{"compound": "La2CrAlO6", "space_group": "R-3", "system": "La_Al^{0}, 40-atom cell", "method": "WC", "total spin magnetic moment of the cell [Bohr magnetons]": 12, "maximum site-projected spin moment [Bohr magnetons]": 2.642}
{"compound": "ScNbIr6B", "space_group": "F-43m", "method": "DFT (LDA)", "N(E) within ~0.4 eV of EF [states/eV per atom]": 0.425}